Simulation summary

r2SCAN+U predicts that Ni$_4$CoGeO$_8$ (F-43m) has a mean atomic volume of 9.9 Å³ per atom.
G0W0 with spin-orbit coupling predicts that mercury titanate (R3c) has a calculated bandgap energy of 2.57 eV.
r2SCAN+rVV10 gives a (113) slab of HfGaSb (Fdd2) a surface energy per unit area of 1.35 J/m².
r2SCAN, from the optical spectrum gives Y3Si5 (P-62m) an ω$_p$,intra of 3.27 eV.
HSE06 hybrid DFT predicts that Sc3Rh4Sb3 (Imm2) has a calculated bandgap energy of 0.00 eV.
r2SCAN meta-GGA predicts that ZnWMoN$_4$ (R3m) has a crystallographic density D$_x$ of 9.85 g/cm^3, an energy relative to competing phases of 94 meV/atom and a crystal binding energy relative to isolated atoms of 5.30 eV atom⁻¹.
Boltzmann equation in r2SCAN+rVV10 gives Cs$_5$SnSbP$_2$ (Pnma) (temperature: 300) a direction-averaged lattice thermal conductivity κ$_L$ at 300 K from dispersion-corrected r2SCAN of 0.29 W m-1 K-1, a minimum principal component of κ$_{ph}$(300 K) from the BTE at the r²SCAN level of 0.25 W m-1 K-1, a ratio of maximum to minimum directional lattice thermal conductivity at 300 K from the Boltzmann transport equation with the r2SCAN functional of 1.27, an average phonon linewidth-to-frequency ratio at 300 K from the Boltzmann transport equation with r2SCAN of 5.83 % and a wave-like tunneling fraction of the lattice thermal conductivity at 300 K from the Boltzmann transport equation with r2SCAN of 45.49 %.
r2SCAN+rVV10 predicts that a (112) slab of SbTe$_4$ (C2/m) has a surface energy per unit area of 0.32 J/m².
r2SCAN+rVV10 predicts that LiMg2Bi2 (C2/m) has a current spin polarization (I$_{maj}$ − I$_{min}$)/(I$_{maj}$ + I$_{min}$) of 0.00 %, a √⟨v_F²⟩ of 12.52 10⁵ m/s, a lowest Drude plasma frequency in any crystal direction of 0.81 eV, a bulk resistivity times mean free path, ρ$_{0λ}$ of 33.4 10⁻¹⁶ Ω m², a (ρλ)_min (best transport axis) of 11.4 10⁻¹⁶ Ω m² and a resistivity–mean free path product along the least favorable axis of 945.3 10⁻¹⁶ Ω m².
r2SCAN meta-GGA gives Ba$_3$AlO$_4$ (I4/mcm) a reflectance difference between polarizations at 633 nm of 2 points, an average interband ε$_2$ from 800 to 2500 nm of 0.2, a spectrally averaged (700–1350 nm) volume-normalised absorption of a small nanosphere in water of 2.0 μm² per μm³ and a spectrally averaged (400–700 nm) volume-normalised absorption of a small nanosphere in water of 7.7 μm² per μm³.
r2SCAN0 gives HoLuF$_6$ (Fm-3m) a mean atomic volume of 19.6 Å³ per atom.
r2SCAN+rVV10 gives tungsten aluminum boride (Cmcm) a mean atomic volume of 11.5 Å³ per atom.
r2SCAN+rVV10 gives Ge$_2$SbAs$_3$ (P3m1) a net magnetic moment μ of 0.00 Bohr magnetons per atom.
r2SCAN+rVV10 predicts that a (11-20) slab of In$_2$Al$_3$BiSb$_4$ (R3m) has a surface energy per unit area of 0.61 J/m².
r2SCAN+U+rVV10 predicts that tungsten(III) chloride (P6$_3$/mcm) has a lowest zone-center optical mode frequency found in either magnetic configuration of 78 cm⁻¹ and a Γ-point spin-phonon shift of 74 cm⁻¹.
r2SCAN+rVV10 gives K$_{10}$Cd$_4$Si$_4$O$_{17}$ (R3c) a net magnetic moment μ of 0.00 Bohr magnetons per atom.